## Dy2O2IBr (P4mm)
rev-vdW-DF2 results
mean atomic volume: 21.8 Å³/atom

## Ac3NS3 (Pmmn)
HSE06 results
computed min. direct gap: 2.33 eV